First-principles data

r²SCAN+D3(BJ) run on ordered In0.75Al0.25N [Pm], Zn_Al, 1 out of 4 finished: calculated largest eigenvalue gap in the neighborhood of the Fermi level = 0.758 eV, calculated highest occupied to lowest unoccupied eigenvalue gap = 0.000 eV
PBE run on ScGaAl2O6 [R3], neutral V_Sc, supercell of 40 atoms (remark: doubtful) finished: total spin magnetic moment of the cell = 3 μB
PBE+U run on tetragonal rutile VO2, (100) face, 6.9 Å thin film finished: magnetic moment = 0.33 Bohr magnetons per atom
LDA+U run on FeAs4 [C2/c], (001) face, 14.8 Å thin film (remark: doubtful: it includes the strain energy of another functional's geometry) finished: E_surf = 1.02 J m⁻²
LDA run on GaAl2N3 [P3m1], neutral V_N (next to 1 Al and 3 Ga), supercell of 24 atoms (remark: doubtful) finished: total spin magnetic moment of the cell = 0.000 μB, maximum spin magnetic moment on a single atom = 0.000 μB
PBEsol run on ThIrGa [P31m], Cu_Ir (next to 3 Ga and 6 Th), 1 out of 9 finished: DOS near EF (about ±0.4 eV) = 0.605 states/eV per atom
PET-OMAD-S (machine-learned potential) run on ordered Ga0.4Al0.6 [Immm] finished: V/N = 16.6 Å3/atom
LDA run on Na2LiN3O6 [Cm], neutral Na vacancy, 24-atom cell, from the pure elements (remark: doubtful: it includes the strain energy of another functional's geometry) finished: energy of formation = 3.92 eV
SevenNet-0 (machine-learned potential) run on Co4HfZrSi4 [Cmmm] finished: isotropic shear modulus μ (Hill approximation) = 55.54 GPa, Hill-averaged Young's modulus = 150.6 GPa
rVV10 run on CrOCl [Pmmn], sheet, 1 monolayer finished: cleavage energy = 0.29 J m⁻²
LDA run on ZnSiN2 [R3m], (11-20) face, 4.5 Å thin film finished: E_surf = 1.76 J m⁻²
PET-OMat-S (machine-learned potential) run on TaMoSe4 [Cm], sheet, 1 layer (remark: doubtful: it includes the strain energy of another functional's geometry) finished: formation energy = -0.74 eV atom⁻¹
MACE-MPA-0 (machine-learned potential) run on ordered Ba0.5Sr1.5ScNbO6 [P4mm] finished: maximum zone-centre phonon frequency ω_max of the modelled cell = 806.6 cm-1
PBE run on LuTaO4 [P2/c], (001) face, 5.2 Å thin film finished: E_surf = 1.18 J m⁻²
PBEsol+U run on Pb2FeNbO6 [Pmm2], N_O (next to 2 Nb), 16.7% N doping (remark: not the ground state; doubtful: the moment doesn't fit the electron count, so bands are partly filled on this k-mesh) finished: total spin magnetic moment of the cell = 4.103 μB, maximum spin magnetic moment on a single atom = 4.120 μB
PBE run on BaZrAl4Si4 [P2/m] finished: ρ = 3.547 g/cm³, mean nearest-neighbour (NN) spacing = 2.587 angstrom, cell length a = 6.923 angstrom, unit-cell parameter b = 4.181 angstrom, cell length c = 7.261 angstrom, angle β between the conventional lattice vectors a and c = 90.44 deg
HSE06@PBE run on ordered Ge0.25Si0.75 [Pmn2_1], (010) face, H-passivated thin film, t = 7.8 Å finished: VBM depth below vacuum = 5.10 eV
r2SCAN run on ordered CaCl1.5Br0.5 [P-6m2], (11-20) face, 4.7 Å thin film finished: electron affinity (EA) = 1.63 eV
PBE run on MnSe [R-3m] finished: cell length a = 3.823 angstrom, cell length c = 9.321 angstrom
PBE run on MnCoSb4 [P2/m] finished: DOS near EF (about ±0.2 eV) = 0.416 states/eV per atom, degree of spin polarisation around EF = -39.40 %, maximum spin magnetic moment on a single atom = 2.584 μB
LAK run on Ba3GaN3 [P6_3/m], (0001) face, 5.7 Å thin film (remark: doubtful: it includes the strain energy of another functional's geometry) finished: E_surf = 0.37 J m⁻²
r2SCAN run on Al3NPAs [P3m1], Si_P, 1 out of 4 finished: substitution energy = 2.74 eV
r2SCAN run on GaAl2As3 [P3m1], neutral V_As (next to 3 Al and 1 Ga), supercell of 24 atoms (remark: doubtful: the moment doesn't fit the electron count, so bands are partly filled on this k-mesh) finished: total spin magnetic moment of the cell = 0.888 μB, maximum spin magnetic moment on a single atom = 0.058 μB
r2SCAN run on MnCoB4 [Pmm2], Ru_Co, 1 out of 4 (remark: doubtful: it includes the strain energy of another functional's geometry) finished: substitution energy = -0.43 eV